clean Si(100)-p(2×2) (buckled dimers) + 10.2 Cl/nm², one impact of a neutral 50 eV Ar atom, θ = 0°, impact point 0.1 Å from the topmost atom, Cl, trajectory 0.10 Å from Cl sitting 1.0 Å above the top and 1.68 Å from top-level Si, T = 0 K; r²SCAN molecular dynamics (remark: one trajectory, not a mean); largest depth attained by Ar along the inward normal from the uppermost host atom (negative above it) -1.70 Å; smallest projectile–Cl internuclear distance during the collision 1.38 Å; smallest projectile–Si internuclear distance during the collision 2.62 Å; highest recoil energy among the slab's silicon atoms 11.90 eV; highest recoil energy among the slab's chlorine atoms 44.42 eV